When Be2CuInS4 (I-42m) is calculated with HSE06, the calculated band gap is 2.9 eV.
We ran BEEF-vdW on CuAu-ordered CuInS2 ((110) plane strained biaxially by +1.5%) and found that its lowest optical phonon at the zone centre (negative if imaginary) is 63.71 cm⁻¹.
When Y2Sc2AlN5 (R3m) is calculated with EV93, the hole mass (harmonic mean over directions) is 0.430 m_e.
We ran PBEsol on Nb4Co5Ir3 (P2/m) and found that its density is 12.68 g/cm³, its mean distance to the nearest neighbour is 2.514 Å, its lattice constant a is 5.024 Å, its lattice constant b is 4.757 Å, its lattice constant c is 6.811 Å and its β of the conventional cell is 91.39 °.
When Mg3TaRh4 (R-3m) is calculated with rMS-RPBEl, the volume is 15 Å³/atom.
We ran HSE06 on GaAlSSe2 (Cc) ((001) biaxial strain, ε∥ = -4.5%, ε⊥ = 0) and found that its calculated band gap is 3.2 eV.
We ran PBEsol on CuCd2InSe4 (Cm) and found that its lowest optical phonon at the zone centre (negative if imaginary) is 35.33 cm⁻¹.
When FeBi2 (Pnnm) is calculated with r2SCAN, the density is 10.38 g/cm³, the mean distance to the nearest neighbour is 2.736 Å, the lattice constant a is 5.906 Å, the lattice constant b is 6.885 Å, the lattice constant c is 3.730 Å and the mean distance from the Bi site to its 4 nearest neighbours is 2.833 Å.
When Ta2Au2In (I4/mmm) is calculated with PBEsol, the resistivity times mean free path, ρλ (along c) is 13.53 10⁻¹⁶ Ω m².
When TaPt2 (Cmcm) (under uniaxial strain of +0.75% in the [100] direction) is calculated with PBEsol, the lowest optical phonon at the zone centre (negative if imaginary) is 59.77 cm⁻¹.
When ZrAlZn (I4mm) is calculated with PBEsol, the elastic constant C13 is 83.58 GPa, the elastic constant C33 is 137.7 GPa, the elastic constant C44 is 84.93 GPa, the Poisson's ratio (Hill average) is 0.338, the longitudinal speed of sound in a polycrystal is 5.099 km/s and the transverse speed of sound in a polycrystal is 2.524 km/s.
When Mg2Zn4S2Te3Se (C2) is calculated with r2SCAN, the density is 4.513 g/cm³, the mean distance to the nearest neighbour is 2.491 Å, the lattice constant a is 5.917 Å, the lattice constant b is 17.58 Å, the lattice constant c is 5.915 Å and the β of the conventional cell is 90.39 °.